First-principles data

formula  symmetry  functional  remark  energy of mixing from NaInP and NaInAs in the C2/m structure [meV/atom]
Na2In2AsP  P-1  r2SCANh  doubtful: it includes the strain energy of another functional's geometry  0.886